According to DFT-PBEsol, Fe3Al [Fm-3m] has a calculated density of 7.121 g/cm³, a mean nearest-neighbour (NN) spacing of 2.451 Å, an a-axis lattice constant of 5.661 Å and an avg. NN distance at the Fe site (8 neighbors) of 2.451 Å. In the lab, it shows a density of 6.72 g/cm³ (DO3, listed for Cr-containing Fe3Al (about 5% Cr, minor Mo, Nb, Zr, B)) and a = 5.78 Å (DO3, quoted for 25-35 at.% Al). At the MACE-MPA-0 (machine-learned potential) level, VMnGa [I4mm] (on the lattice of VMnAl) (remark: without LO-TO splitting) shows a highest-frequency Γ mode without LO–TO splitting of 270 cm^-1. According to DFT-PBEsol, WRh$_{2}$Ni [I4/mmm, no. 139] has a Debye temperature from elastic constants of 439.7 K. At the DFT-PBEsol level, In$_{3}$Al$_{5}$P$_{6}$As$_{2}$ [R3m, no. 160] shows a transverse acoustic velocity v$_{T}$ in polycrystalline form of 3.200 km/s and a Debye temperature from elastic constants of 374.3 K.